Simulation summary

At the DFT-r2SCAN level, Sr5Ga4 [C2/m] shows an elastic constant (C11) of 29.9 GPa, an elastic constant (C12) of 26.6 GPa, an elastic constant (C13) of 17.0 GPa, an elastic constant (C22) of 57.2 GPa, an elastic constant (C23) of 17.1 GPa and an elastic constant (C33) of 48.0 GPa.

At the DFT-r2SCAN level, Pd₄Sr₂GeP₃ [P4̄m2, no. 115] shows a mean Bader basin volume (Sr) of 17.3 Å³, a mean Bader basin volume (Pd) of 18.9 Å³, a mean Bader basin volume (Ge) of 17.2 Å³ and a mean Bader basin volume (P) of 19.0 Å³.

At the DFT-r2SCAN level, CaNi6Al12 [R-3m] shows a resistivity times mean free path along worst axis of 83.1 ×10⁻¹⁶ Ω m².

According to r2SCAN shifted to the HSE06 gap+SOC, BiInS [C2/m] has a refractive index at long wavelengths of 3.53, an electronic permittivity of 12.4, a refractive index at 589 nm of 3.63, a birefringence at long wavelengths of 0.806, a birefringence at 589 nm of 0.652 and an onset of direct absorption at 1 per μm of 0.61 eV.

At the DFT-r2SCAN level, Pd₄Ni₅Co₂ [C2/m, no. 12] shows a states at the Fermi level of 0.90 per eV per atom.

At the DFT-r2SCAN level, IrRuY₂Ge₂ [Pmc2₁, no. 26] shows a formation energy of -0.9 eV/atom.

According to DFT-r2SCAN, MgAgKF₄ [I4mm, no. 107] has a volume of 14 Å³/atom.

At the DFT-r2SCAN level, Sr2PtZn4Ge3 [P-4m2] shows a mean interband ε2 from 800 to 2500 nm of 22.